HSE gives Bi$_4$Ir$_4$SSe$_3$ [R3] a calculated energy gap of 1.22 eV.
HSE gives lithium iron(III) oxide (LiFeO$_2$) [P2/c] a calculated energy gap of 3.47 eV.
HSE predicts that Al$_2$NP [Pmm2] has a calculated energy gap of 0.00 eV.
HISS+SOC predicts that 1T-silicon ditelluride (-1% axial strain in the [11-20] direction) has a calculated energy gap of 0.00 eV.
CAM-B3LYP predicts that AsGa$_4$P$_2$Sb [P3m1] (under uniaxial strain of +2% in the [1-100] direction, other dimensions fixed) has a calculated energy gap of 2.59 eV.
HSE predicts that F$_2$HTl [R-3m] (+0.5% axial strain in the [0001] direction) has a calculated energy gap of 4.86 eV.
HSE gives Ca6HfO8 [Fm-3m] a calculated energy gap of 5.88 eV.
HSE gives K2TeSOF4 [Cm] a calculated energy gap of 3.54 eV.
HSE predicts that Au$_3$In [P6$_3$/mmc] has a calculated energy gap of 0.00 eV.
r²SCAN+rVV10+SOC gives LaPdGa2Si [I4mm] a calculated energy gap of 0.00 eV.
r²SCAN+SOC gives YZnSn2 [P4/nmm] (+1% biaxial strain in the (001) plane, other dimensions held) a calculated energy gap of 0.00 eV.
ωB97X gives CuHg$_2$ScSe$_4$ [I-4] (lattice parameters set to CuHg$_2$AlSe$_4$ values) a calculated energy gap of 6.03 eV.
HSE gives ZrSi2 [Cmcm] (-2% biaxial strain in the (001) plane) a calculated energy gap of 0.00 eV. In the lab, unstrained ZrSi2 (Cmcm) shows a band gap of 0 eV (metallic, no gap).
mBJ gives CInOSc [R-3m] a calculated energy gap of 0.71 eV.
r²SCAN gives ordered ZnS$_{0.2}$Te$_{0.8}$ [R3m] (shear strain of +1.12% between the [11-20] and [0001] directions) a calculated energy gap of 0.97 eV.
HSE predicts that scandium sesquisulfide (Sc$_2$S$_3$) [C2/m] (-0.75% axial strain in the [010] direction) has a calculated energy gap of 2.03 eV. In the lab, unstrained Sc2S3 (Fddd) shows a band gap of 2.8 eV.